DFT results

Task: estimate the DFT-HSE06 result for orthorhombic BAlAs₂ (space group Pmm2).
Answer: cell parameter a 3.661 angstrom, unit-cell edge length b 11.36 angstrom, lattice constant c 5.162 angstrom, density ρ 4.355 g/cm³, mean distance to the closest neighbouring atom 2.191 angstrom and d_min(As–first shell) 2.098 angstrom

Q: What does DFT-r2SCAN give for monoclinic Zr₆Al₂GaC₃ (space group C2/m)?
A: The cell parameter a is 5.752 angstrom, the unit-cell edge length b is 9.962 angstrom, the lattice constant c is 7.441 angstrom, the density ρ is 5.699 g/cm³, the mean distance to the closest neighbouring atom is 2.476 angstrom and the β (conventional cell) is 104.9 degrees.

Task: estimate the DFT-r2SCAN result for tetragonal Mg₂ScPd₃ (space group P4/mmm).
Answer: cell parameter a 3.252 angstrom, lattice constant c 9.366 angstrom, density ρ 6.919 g/cm³ and mean distance to the closest neighbouring atom 2.772 angstrom

Q: What does r²SCAN+D3(BJ) give for InAl3Te4 (space group P63mc)?
A: The cell parameter a is 4.131 angstrom, the lattice constant c is 35.02 angstrom, the density ρ is 4.532 g/cm³ and the mean distance to the closest neighbouring atom is 2.659 angstrom.